DFT results

According to strained cells' stresses (r2SCAN), ScTeS [P-1] (temperature: 600, bands: hse06, carriers: holes, doping: 19) has a longitudinal elastic constant supplied to AMSET of 43 GPa.
At the r2SCAN meta-GGA level, a (01-11) slab of trigonal Mn2Ru4N (manganese ruthenium nitride) [P-3m1] shows a γ_surf of 2.2 J/m2.
At the r2SCAN meta-GGA level, tetragonal GaAgSiS4 (101) [I-4] (remark: may be polar) shows a γ_surf of 0.6 J/m2.
According to r2SCAN meta-GGA, tetragonal MgFe2AlN4 (magnesium iron aluminum nitride) [I-4] has a density ρ of 4.10 g/cm³, a formation energy ΔEcp relative to the most competing phases of 112 meV atom⁻¹, a cohesive energy (E_coh) of 4.79 eV/atom and a DOS(EF) of 0.26 per eV per atom.
According to HSE06 hybrid DFT, hexagonal BaAs2O6 [P63/mcm] (temperature: 300) has a κL along the highest-κL direction (BTE, HSE06, 300 K) of 16.70 W/(m·K), a mean lattice contribution to the thermal conductivity at room temperature with all elements monoisotopic (Boltzmann equation, HSE06) of 13.29 W/(m·K), a four-phonon scattering fraction for heat-carrying phonons at room temperature (BTE, HSE06) of 3.5 %, a cutoff MFP giving half of the total lattice thermal conductivity at room temperature by the BTE with the HSE06 hybrid functional of 30.0 nm, a lattice thermal conductivity κa at room temperature (Boltzmann transport, HSE06 hybrid functional) of 16.70 W/(m·K) and a κph,b (300 K, HSE06 BTE) of 16.70 W/(m·K).
At the r2SCAN meta-GGA level, orthorhombic Mo2O5F2 [Fmm2] shows a formation energy of -2.3 eV/atom.
According to HSE06 hybrid DFT, monoclinic WO2 [P21/c] has a theoretical band gap Eg of 0.0 eV.
At the r2SCAN, quasi-harmonic to first order level, LiPN2 [I-42d] shows a direction-averaged linear expansion coefficient αL(300 K) computed with the r2SCAN functional of 7.1 ×10⁻⁶ K⁻¹, a r²SCAN mean coefficient of linear thermal expansion (CLTE) between 300 and 1000 K of 9.8 ×10⁻⁶ K⁻¹, a thermodynamic Gruneisen parameter γth at room temperature from the r2SCAN meta-GGA of 1.17 and a (∂P/∂T)_V at room temperature (r2SCAN) of 2.98 MPa/K.